DFT results

the reaction C2H5* → C2H4* + H* on Mo(111) by RPBE//rev-vdW-DF2 => activation barrier from the adsorbed reactant 0.44 eV
B–N bond scission of BN* to B* + N* over the Al termination of RuAl(100) by optB88-vdW//rev-vdW-DF2 (remark: the same calculation in rev-vdW-DF2 missed its lab check) => activation barrier from the adsorbed reactant 2.28 eV
elementary step *SiClOC(CH3)(CHC(CH3)(O)) → *SiOC(CH3)(CHC(CH3)(O)) + *Cl on the Si termination of RhSi(011) (structure type MnP, cell axes b < a < c) by rev-vdW-DF2 (remark: this method missed its lab check) => activation barrier from the adsorbed reactant 0.46 eV
cleavage reaction N2H4(a) → 2 NH2(a) on the NH-covered Rh(111) facet (4.0 NH per square nanometre), surface cell area 1.01 nm² by RPBE//rev-vdW-DF2 => activation barrier from the adsorbed reactant 0.65 eV, reverse activation barrier from the separately adsorbed products 1.52 eV, energy of the transition state less that on the clean surface, both relative to the gas 0.50 eV